At the r²SCAN+rVV10 level, ZnAl$_2$S$_4$(110) (Fd$\bar{3}$m) grown on BaSnO$_3$(110) (Pm$\bar{3}$m) shows a work of interfacial separation of 1.24 J/m^2, a smallest cross-interface atomic separation of 1.72 Å and an interface dipole barrier of 0.899 eV.
According to r²SCAN+rVV10, InSe(0001) (P$\bar{6}$m2) grown on BaHI(001) (P4/nmm) has a work of interfacial separation of 0.181 J/m^2, a smallest cross-interface atomic separation of 3.78 Å and an interface dipole barrier of 0.136 eV.